Computed values

tetragonal PbO, 2D sheet, 2 monolayers | PBEsol | electron affinity: 2.35 eV
alpha-HAlO2, (010)-oriented surface, d_slab = 4.3 Å | PBE | electron affinity: 4.68 eV